Simulation summary

r²SCAN run on orthorhombic SnMo2Ti (space group Ama2) finished: unscreened plasma energy of free electrons = 2.09 eV, least unscreened plasma energy over polarisations = 1.82 eV, lowest plasmon = 20.02 eV, sunlight absorbed by an opaque piece = 39 %, daylight through a 10 nm film = 14 %, width of hyperbolic range = 0.00 eV